First-principles data

RPBE ΔSCF on r2SCAN+rVV10 geometries run on Ru(0001) surface with a 1/4 ML p(2×2) oxygen adlayer in hcp hollow sites, C atom (in C4F5; bonded to 2 F and C, and to Ru of the surface) of reacted hexafluorobutadiene (split into F (on Ru) and C4F5 (on O and Ru)), surface concentration Γ = 0.99 nm⁻² (remark: its lab check passed, but had no case like this; other products may be lower) finished: C 1s core-electron binding energy (CEBE) from EF on a scale anchored to one measured line = 287.06 eV
HSE06 ΔSCF on r2SCAN+rVV10 geometries run on α-cristobalite SiO2 (101) with silanol number αOH = 4.9 nm⁻² (single silanols), C atom (in C8H20MoN3; bonded to N and 3 C; one of 2 alike) of the adsorbed product of the step O-Mo(NtBu)2(NMe2)* + NH3 → O-Mo(NtBu)2(NH2)* + HNMe2 (earlier: Mo(NtBu)2(NMe2)2 binds at O-H and loses NMe2 as HNMe2), surface concentration Γ = 0.61 nm⁻² (remark: its lab check passed, but had no case like this; the product may have lower forms) finished: EB(C 1s) (adsorbate-free surface E_vac = 0, calibrated to one experimental line) = 291.57 eV